| Compound | System | Theory | Remark | ΔE‡ of the domain-wall step through the defect, easier direction [eV] | Barrier to the wall stepping through the defect in the less favourable direction [eV] | Overall activation energy for the domain wall to cross the defect, easier direction [eV] | E_a for domain-wall motion past the defect (overall, hard direction) [eV] |
|---|---|---|---|---|---|---|---|
| substitutional W_Hf defect at the (010) 180° domain wall of Pca2_1 Hf0.5Zr0.5O2 | opposite sign of tetragonal distortion in the two domains, no polar-layer offset, local Pbca structure, cations layered along [001], defect of charge +2 at fractional coordinates (0, 0, 0) of the paraelectric parent, wall area 53 Å² per defect, oxygen crosses the cation plane as the wall moves | LDA on r2SCAN+rVV10 geometries | not checked against measurements; uncorrected for its images' field, which can attract the wall | 0.978 | 0.988 | 1.043 | 1.044 |
| V_O at the 180° domain wall parallel to (010) in the polar orthorhombic Pca2₁ phase of Hf0.5Zr0.5O2 | with the tetragonal pattern reversed and the polar layers in register, which is locally Pbca, cations ordered in planes that alternate along c, at +1% biaxial strain across the polar axis, charge +2, defect at (0.25, 0.25, 0.25) of the non-polar parent's cell, 4-fold O site, one defect per 53 Å² of wall, wall moving with oxygen crossing the cation plane | LDA on r2SCAN+rVV10 geometries | not checked against measurements; uncorrected for its images' field, which can attract the wall | 1.134 | 1.177 | 1.141 | 1.229 |